DFT results

DFT (r2SCAN) predicts that cubic Na6O(SeO4)2 [Fm-3m] has a conduction-band effective mass of 0.52 m_0.

r2SCAN+U gives rhombohedral Sr3FeRhO6 [R-3c] a conduction-band effective mass of 21.00 m_0.

r2SCAN+rVV10 gives orthorhombic Na3BaCa2BiSb2 [Amm2] a conduction-band effective mass of 0.46 m_0.

DFT (r2SCAN) predicts that Zn2Ti3O8 [C2/m] has a conduction-band effective mass of 1.70 m_0.

r2SCAN+rVV10 predicts that monoclinic RbZnPS4 [P21/m] has a conduction-band effective mass of 1.20 m_0.

r2SCAN+rVV10 gives monoclinic C24H34O6 [C2] a conduction-band effective mass of 5.60 m_0.

r2SCAN+U predicts that triclinic Mn3Fe2Sb(PO4)6 [P1] has a conduction-band effective mass of 1.50 m_0.

r2SCAN+rVV10 gives trigonal RbAgPtCl6 [P312] a conduction-band effective mass of 6.00 m_0.